First-principles data

Calculations on ZnAgPd₂ (space group Fm-3m) (at 16 GPa) with MS2 yield a volume of 14 Å³ per atom. Calculations on NaCs4NBr2 (space group R-3m) with MACE-MPA-0 (machine-learned potential) yield a volume of 42 Å³ per atom.